Calculated properties

Formula	Space group	System	Theory	Remark	Result
double perovskite La$_2$CoPtO$_6$	-	(010) surface plane, 5.8 Å thick film	PBEsol+SOC	-	largest spin moment on one atom 1.872 μB; largest orbital moment on one atom, in size 0.109 μB
Mg2CuAs2O8	P-1	(001) surface, 6.2 Å film	r2SCAN	-	largest spin moment on one atom 0.687 μB
Ba$_2$CoB$_2$O$_6$	C2/m	(100) surface plane, 12.5 Å thick film	HSE06	not the ground state	largest spin moment on one atom 2.722 μB
wadsleyite (Mg$_2$SiO$_4$)	Imma	molybdenum-on-magnesium substitution (site 2 of 3), 1 in every 16 substituted	DD-r2SCANH	doubtful: differences from other cells or methods may come from unequal k-meshes, smearings or other settings	largest spin moment on one atom 1.284 μB
SrMn$_2$F$_6$	C2/m	-	PBEsol	not the ground state	largest spin moment on one atom 4.273 μB
FeCo$_4$Ni	P3m1	(11$\bar{2}$0) surface plane, 7.4 Å thick film	HSE06	doubtful: the run may have ended in a false, metastable or unconverged electronic or spin state	largest spin moment on one atom 3.343 μB
Tl2RuCl2Br4	C2/m	(110) surface, 17.0-Å-thick slab	HSE06	-	largest spin moment on one atom 1.521 μB
tetragonal PbTiO$_3$	-	gallium-on-lead substitution, 16.7% Ga doping	PBEsol	doubtful: two programs disagree under PBEsol	largest spin moment on one atom 0.367 μB